{"formula": "Ga2SiSe", "sg": "I-42d", "case": "(110) surface, 4.0 Å film", "xc": "DFT-HSE06", "mean distance to the nearest neighbour [Å]": 2.384, "distance between the film's outermost nuclei [Å]": 2.917, "shortest distance between two atoms [Å]": 2.370}
{"formula": "Y3CoAl3Sn2 intermetallic", "sg": "P-62m", "case": "(10-10) face, t_film = 12.4 Å", "xc": "DFT-r2SCAN", "mean distance to the nearest neighbour [Å]": 2.735, "distance between the film's outermost nuclei [Å]": 10.81, "shortest distance between two atoms [Å]": 2.602}